crystal, symmetry, theory, V/N [Å3/atom]
WRu3, P6_3/mmc, hybrid DFT (HSE06), 13.8